Crystal, Symmetry, Case, Functional, Remark, Result
VRh3, "Pm-3m, cubic", -, r2SCAN, -, density of states within about 0.4 eV of the Fermi energy 0.684 states/eV per atom
SnTiS2Te2, "Imm2, orthorhombic", -, r2SCAN, -, density of states within about 0.4 eV of the Fermi energy 0.270 states/eV per atom
ScAlN2, "P-4m2, tetragonal", -, PET-OMat-S (machine-learned potential), -, cell volume per atom 12.6 Å^3/atom
Sc3In2Se6, "C2/m, monoclinic", "(010) slab, 17.3 Å thick film", r2SCAN+SOC, -, density of states within about 0.2 eV of the Fermi energy 0.291 states/eV per atom
MgCd5STe5, P3m1, "neutral S-on-Te antisite (site 3 of 5), 36-atom cell", HSE06, -, computed max. energy gap near EF 1.427 eV; computed ε(lowest unoccupied) − ε(highest occupied) 1.427 eV
Ga2Ti2O7, "P21/c, monoclinic", "Zn(Ga) defect, 1 in every 8 substituted", r2SCAN+D3(BJ), doubtful: it includes the strain energy of another functional's geometry, energy of substitution 3.09 eV
Ba2Sr6Ca, C2/m, -, r2SCAN, -, minimum interatomic distance 4.149 Å
La2AgCu, "Pmn21, orthorhombic", "Pt(Ag) defect, 1 in every 8 substituted", r2SCAN, -, energy of substitution -2.21 eV
GdScGe, "I4/mmm, tetragonal", "(100) slab, 8.4 Å thick film", HSE06, -, computed energy gap 0.00 eV
gamma-InSe, R3m, "V substituting for Se (site 1 of 2), 1 in 14", r2SCAN+D3(BJ), -, cell spin magnetic moment 5 μ_B; maximum local spin moment 3.247 μ_B
MgZn5O6, C2/m, "neutral Mg-on-Zn antisite (site 3 of 3), 36-atom cell, from the pure elements", PBEsol, -, formation energy -2.85 eV
SrPtGa3, "Cmcm, orthorhombic", "(100) slab, 9.4 Å thick film", HSEsol, -, computed energy gap 0.00 eV